DFT results

* intermetallic RhPtCuIn (space group No. 216): r²SCAN plasma frequency 5.16 eV, root-mean-square Fermi velocity 7.98 ×10⁵ m/s, ρλ 16.2 ×10⁻¹⁶ Ω m²
* cobalt iron selenide (Co3FeSe4) (space group No. 8): r²SCAN plasma frequency 0.37 eV, root-mean-square Fermi velocity 1.23 ×10⁵ m/s, ρλ 489 ×10⁻¹⁶ Ω m², plasma frequency along the direction where it is lowest 0.14 eV, Drude plasma energy (maximum over directions) 0.45 eV, product of resistivity and electron mean free path along the most favourable axis 337 ×10⁻¹⁶ Ω m²
* nickel ruthenium germanide (Ni3RuGe2) (space group No. 26): r²SCAN plasma frequency 2.03 eV, root-mean-square Fermi velocity 2.31 ×10⁵ m/s, ρλ 29.6 ×10⁻¹⁶ Ω m², plasma frequency along the direction where it is lowest 1.62 eV, Drude plasma energy (maximum over directions) 2.24 eV, product of resistivity and electron mean free path along the most favourable axis 23.7 ×10⁻¹⁶ Ω m²
* Ca5Si3 (space group I4/mcm): r²SCAN plasma frequency 0.83 eV, root-mean-square Fermi velocity 1.78 ×10⁵ m/s, ρλ 159 ×10⁻¹⁶ Ω m², plasma frequency along the direction where it is lowest 0.76 eV, Drude plasma energy (maximum over directions) 0.87 eV, product of resistivity and electron mean free path along the most favourable axis 158 ×10⁻¹⁶ Ω m²